DFT results

Compound  Symmetry  Case  Functional  Remark  Result
Cu4S4Zr  I-42m  (110) in-plane biaxial strain of +1.6%, no out-of-plane cell relaxation  r2SCAN+D3(BJ)  -  strain energy E_s 5.410 meV atom⁻¹; mean biaxial stress (tension positive) 2.886 GPa
AlMnNiTi  F-43m  -  PBEsol  -  average volume per atom 12.3 Å3/atom
Co2GaSc3  P4/mmm  -  PET-OMat-S (machine-learned potential)  -  elastic modulus C44 56.97 GPa; Poisson's ratio (Hill) 0.288; longitudinal acoustic velocity (polycrystalline average) 5.494 km s⁻¹; S-wave velocity of the polycrystalline material 2.996 km s⁻¹; Debye temperature (elastic) 390.4 K
CoFe2Mn  R-3m  -  PBEsol  doubtful  electronic DOS in a window of about ±0.2 eV centered on the Fermi energy 1.353 states/eV per atom; ⟨v_F⟩ 2.949 10⁵ m/s; spin polarisation near the Fermi level -9.71 %; G_Hill 140.2 GPa; aggregate Young's modulus Y (VRH) 348.0 GPa; elastic modulus C11 451.5 GPa
Hf3O8Si  I-42m  -  r²SCAN  doubtful: two programs disagree under PBEsol  enthalpy of formation -3.57 eV per atom
Ga3Hf2Ni  R-3m  -  WC  -  electronic DOS in a window of about ±0.4 eV centered on the Fermi energy 0.735 states/eV per atom
AlPd2Y  P6_3/mmc  at a pressure of 12 GPa  HSE06  without LO-TO splitting  highest optical phonon frequency at Γ 326 cm⁻¹
NiAs-type barium oxide  P6_3/mmc  under biaxial strain of -2% in the (11-20) plane  HSE06  -  lattice strain Δd/d_0 of the (11-20) planes 1.854 %